DFT results

## a-InGaZnO4 (low density, 5.24 g/cc), Ga atom (bonded to 4 O at 1.83 to 1.86 Å), defect-free, quenched sample 2
LAK on r²SCAN geometries results
remark: such values missed their lab check; a learned potential made the glass
⁷¹Ga quadrupolar coupling constant C_Q: 12.6 MHz

## an isolated pair of neutral P and I atoms, lowest electronic state found, classical scattering by the repulsive part of the potential, I striking P at rest, by laboratory energy
scalar-relativistic r²SCAN results
remark: not checked against measurements
nuclear stopping cross-section εn at an incident energy of 510 eV: 727 eV Å²
nuclear stopping cross-section εn at an incident energy of 1529 eV: 1260 eV Å²
nuclear stopping cross-section εn at an incident energy of 5097 eV: 2130 eV Å²
nuclear stopping cross-section εn at an incident energy of 15291 eV: 3020 eV Å²

## In-Ga-O in the amorphous phase (In:Ga at. ratio 3:1), O atom (bonded to 1 In and 2 Ga at 1.79 to 2.11 Å), defect-free, quenched sample 3
LAK on r²SCAN geometries results
remark: such values missed their lab check; a learned potential made the glass
¹⁷O quadrupole coupling C_Q (eQV_zz/h): 4.59 MHz

## platinum (No. 225), Cu substituting for Pt at the (111) coherent twin boundary
DFT (r2SCAN) results
remark: not checked against measurements
segregation energy at the site closest to the fault plane (negative = bound): 0.045 eV
ΔE_seg (most favorable site near the fault, negative = segregation favored): -0.016 eV

## gaseous NbFCl, name: chlorofluoroniobium
B2GP-PLYP-D3(BJ)//ωB97X-D3(BJ) results
remark: the doublet is spin-contaminated, so the true gap may differ much
electronic energy difference E(doublet) − E(quartet): 0.57 eV

## As in place of one Si atom 5.1 Å below the Si-terminated C49-TiSi2(021) surface, axes a < c < b
r²SCAN+rVV10 on rescaled rev-vdW-DF2 geometries results
remark: the same calculation in rev-vdW-DF2 missed its lab check on pure metals; the real surface would probably be partly covered by its own adatoms
E_subst for As replacing Si, with μ(As) = E(AsH3, gas) − (3/2)E(H2, gas) and μ(Si) = E(solid Si) per atom: -0.38 eV

## elementary step POF3* + * → PF3* + O* on Ir(111)
harmonic transition-state theory on RPBE//rev-vdW-DF2 results
300 °C reverse rate constant per site at unit coverages, log10(k/s⁻¹): 4.9
reactive sticking coefficient at 300 °C (log10): -9.6

## oxygen vacancy (V_O) in amorphous indium gallium zinc oxide with In:Ga:Zn = 5:1:3, 168-atom sample no. 4
HSE06 + transition-state theory with r²SCAN prefactors results
remark: a learned potential made the glass; not checked against measurements; corrected for the glass's own relaxation
effective activation energy of defect diffusion, charge state +2, 100 to 400 °C: 1.73 eV
base-10 logarithm of the diffusivity prefactor D0 in cm²/s in the +2 charge state, 100–400 °C: -1.2

## amorphous Al2SiO5, one triplet O2 molecule
transition-state theory on PBE0-D3(BJ) on r²SCAN+rVV10 geometries results
remark: not checked against measurements; a learned potential made the glass; the search can miss sites where the gas takes an electron or reacts; uncertain by an order of magnitude or more; a real film may be far more permeable
log₁₀[P/(mol m⁻¹ s⁻¹ Pa⁻¹)] for the dilute gas at 25 °C, 5-cell median: -60.5
log₁₀[P/(mol m⁻¹ s⁻¹ Pa⁻¹)] for the dilute gas at 200 °C, 5-cell median: -43.9
log₁₀[P/(mol m⁻¹ s⁻¹ Pa⁻¹)] for the dilute gas at 400 °C, 5-cell median: -35.5
log₁₀[P/(mol m⁻¹ s⁻¹ Pa⁻¹)] for the dilute gas at 900 °C, 5-cell median: -26.8

## TaSi2 (P6222), interstitial C
PBEsol + defect scattering theory results
remark: not checked against measurements
Tr(Δρ0)/(3c) (c → 0): 51.4 μΩ cm per at.%

## lutetium monosilicide (No. 63), randomly located silicon vacancy defects (V_Si), 6.2 per 100 lattice sites, or 12% of the Si sites
DFT-PBEsol results
typical nearest-neighbour Si–Si separation: 2.45 Å
typical nearest-neighbor distance from Si to Lu: 2.83 Å
typical nearest-neighbour Lu–Lu separation: 3.43 Å

## monoclinic hafnia (No. 14), defect pair of a carbon-for-oxygen substitution and a titanium-for-hafnium substitution, charge +2, at a 3-fold site of O, C1 symmetry, atom: the defect's C, with 2 O, 1 Ti and 2 Hf as neighbours
DFT (r2SCAN) results
ωE (stiffest axis, all other atoms clamped): 812 1/cm
Einstein-oscillator wavenumber ν̃_E for one atom vibrating along its second-stiffest axis in an otherwise rigid lattice: 693 1/cm
lowest vibrational wavenumber from the single-atom partial Hessian (all other atoms frozen): 505 1/cm

## gas-phase dissociation nOctSH → CH3CH2CH2CH2CH2CH2CH2CHSH + H, parent molecule: 1-octanethiol
ωB97M-V//ωB97X-D3(BJ) results
remark: not checked against measurements
bond cleavage energy at 0 K: 3.96 eV

## polar orthorhombic (Pca21) HfO2 with Sr on 3.12% of the cation sites and compensating vacancies on 1.56% of the O sites, (111) film at -1% biaxial strain, one quasi-random Hf31SrO63 cell, single domain, axis 1 the long one and 3 along the polarization as counted from fluorite
DFT (r2SCAN) results
remark: not checked against measurements
elastic stiffness constant C44: 95 GPa
elastic stiffness constant C55: 90 GPa
elastic stiffness constant C66: 128 GPa

## antipolar o-Hf0.5Zr0.5O2 (210) film (Pbca, freestanding, 12 cation layers thick), indexed on a 10.0 × 5.2 × 5.1 Å cell, Hf and Zr in alternate planes, bare
r²SCAN+rVV10 results
remark: not checked against measurements; the k-mesh can miss a band edge
depth of the bulk conduction band minimum below the higher of the two surface vacuum levels: 1.87 eV
electron affinity E_vac − EC (bulk EC, lower of the two faces' vacuum levels): 1.68 eV

## scandium trialuminide (No. 221), isolated 0.71 nm thick (111) slab, 3 atomic layers, with 3.5 Cl atoms/nm² adsorbed in an ordered layer on the top face, 300 K, current along [10-1], by projection on atomic spheres
DFT (r2SCAN) results
proportion of the total ballistic conductance G_bal in the chlorine adlayer: 1.8 %
G_layer/G_total (ballistic, layer 1 from the top, Al/Sc): 29.7 %
G_layer/G_total (ballistic, layer 2 from the top, Al/Sc): 37.0 %
G_layer/G_total (ballistic, layer 3 from the top, Al/Sc): 31.5 %